Calculated properties

* Nb4MoS4 (space group I4/m), (110) surface: r2SCAN surface energy γ 0.8 J/m2
* Ba5Hf4TaN10 (space group P4/n): r2SCAN G-modulus 44 GPa, Young's modulus 116 GPa
* GeAs (space group P-3m1): r2SCAN magnetization M 0.0 μB per atom
* chalcopyrite magnesium germanium diphosphide (110): r2SCAN surface energy γ 0.8 J/m2
* TiMn2Sr6Ge3O18 (space group P3m1, No. 156): HSE06 calculated band gap 2.5 eV
* Sr3SbO (space group Pm-3m), (110) surface: r2SCAN ΔE_ads of undissociated CH4 at the r²SCAN level -0.15 eV
* Cs2Ga2O7B2 (space group P21/c, No. 14): r2SCAN incompressibility 35 GPa
* Cu3As (space group P63cm): r2SCAN+rVV10 magnetization M 0.0 μB per atom
* HgPd8K3 (space group R3m, No. 160): BEEF-vdW magnetization M 0.0 μB per atom
* TcMo2TaSc17O36 (space group P1, No. 1): r2SCAN (remark: the magnetic order is undecided) largest site-resolved magnetic moment 1.71 μ_B
* AuRh2La2 (space group Cmmm, No. 65): r2SCAN formation energy per atom -0.8 eV per atom
* RuBa2Ge3 (21-30) (space group P-62m, No. 189): r2SCAN+rVV10 surface energy γ 0.8 J/m2